Simulation summary

Crystal	Space group	Functional	Calculated band gap [eV]
silver cyanide	#183	HSE06+D3(BJ)	2.46
barium azide	#11	r²SCAN	4.26